First-principles data

r2SCAN gives Y6CSe2S3 (C2/m) a color coordinate L* of 57, an a* value of 29, a colour coordinate b* of 16 and a chroma in the CIE L*a*b* colour space of 33.